monoclinic C3H3BrN2 (space group P2_1/c) was studied in r²SCAN+rVV10, where its conduction-band effective mass equals 3.40 mₑ. Within r2SCAN, rhombohedral NpO8P2Pb (space group R-3) is found to have a conduction-band effective mass of 20.00 mₑ.